Calculated properties

DD-PBE0 on HSE06 geometries predicts that the bismuth-gold pair (BiSi–AuSi) in elemental silicon-I (charge +1, spin 3/2, about C3v symmetry, nucleus: Bi with 3 Si at 2.62 Å and 1 Au at 2.75 Å, part of the defect, 2.75 Å from the atom with the most spin) (remark: the ground state is unsure; the isotropic part lacks core polarization) has a ²⁰⁹Bi isotropic hyperfine coupling constant A$_{iso}$ of 632 MHz and an anisotropic ²⁰⁹Bi hyperfine constant b (A∥ = a + 2b) of 70.9 MHz.
PBEsol on HSE06 geometries gives a bismuth substitutional on silicon (BiSi) in alpha-quartz silicon(IV) oxide [P3$_2$21, trigonal] (charge 0, spin 1/2, about C1 symmetry, nucleus: Bi with 4 O at 2.02 to 2.11 Å, part of the defect, 2.11 Å from the atom with the most spin) (remark: the isotropic part lacks core polarization) a ²⁰⁹Bi isotropic hyperfine coupling constant A$_{iso}$ of 19705 MHz and an anisotropic ²⁰⁹Bi hyperfine constant b (A∥ = a + 2b) of -35.1 MHz.